Computed values

IrAuZn₂ (No. 65) by r²SCAN → worst-axis resistivity scaling figure of merit ρ0 × λ 22.8 ×10⁻¹⁶ Ω m²
VNi₄Pt (No. 11) by r²SCAN → worst-axis resistivity scaling figure of merit ρ0 × λ 18.6 ×10⁻¹⁶ Ω m², charge-current spin polarization Pj 7 %